HSEsol run on triclinic potassium bismuth gold chloride (K₂₄Bi₇AuCl₄₈) in No. 2 finished: net moment = 0.00 μB/atom